DFT results

MS2 predicts that Mg$_{2}$NiCu [#225] has a density of states within about 0.2 eV of the Fermi energy of 0.428 states/eV per atom and an average Fermi velocity of 7.712 10⁵ m/s.
mBEEF predicts that Ca2CuPtN [P4/mmm] has a density of states within about 0.2 eV of the Fermi energy of 0.090 states/eV per atom.
SG4 predicts that BaAs [#12] has a density of states within about 0.2 eV of the Fermi energy of 0.135 states/eV per atom.
DFT-r2SCAN gives ZrNi$_{4}$Ag [#216] (biaxially strained by +2.4% in the (001) plane, cell otherwise fixed) a density of states within about 0.2 eV of the Fermi energy of 0.656 states/eV per atom, an unscreened plasma energy averaged over polarisation directions of 3.538 eV, a ħω_p,ab of 3.504 eV, a c-axis Drude plasma frequency of 3.606 eV, a direction-averaged resistivity scaling figure of merit (ρ$_{0λ}$) of 12.85 10⁻¹⁶ Ω m² and a ρλ perpendicular to the c-axis of 13.01 10⁻¹⁶ Ω m².
r2SCAN+rVV10 gives Pb$_{2}$In$_{2}$STe$_{4}$ [#160] a density of states within about 0.2 eV of the Fermi energy of 0.221 states/eV per atom.
DFT-HSE06 predicts that WAu$_{5}$ [#65] has a density of states within about 0.2 eV of the Fermi energy of 0.433 states/eV per atom.
DFT-r2SCAN gives W3B2 [P4/mbm] a density of states within about 0.2 eV of the Fermi energy of 0.382 states/eV per atom.
WC gives ordered W$_{0.5}$Mo$_{0.5}$SiC$_{2}$ [#156] (+1% [0001] uniaxial strain) a density of states within about 0.2 eV of the Fermi energy of 0.404 states/eV per atom.
AM05 gives V$_{3}$Ag [#223] a density of states within about 0.2 eV of the Fermi energy of 1.684 states/eV per atom, a spin polarization ratio near the Fermi energy of 10.87 % and a largest atomic spin magnetic moment of 0.205 μB.
DFT (LDA) gives In$_{2}$CoSn [#194] a density of states within about 0.2 eV of the Fermi energy of 0.648 states/eV per atom, a spin polarization ratio near the Fermi energy of -9.96 % and a largest atomic spin magnetic moment of 0.810 μB.
r2SCAN+SOC gives Ca$_{2}$AuPd [#123] a density of states within about 0.2 eV of the Fermi energy of 0.437 states/eV per atom and an average Fermi velocity of 6.396 10⁵ m/s.
optB86b-vdW gives Ni4AgSb [C2/m] a density of states within about 0.2 eV of the Fermi energy of 0.857 states/eV per atom.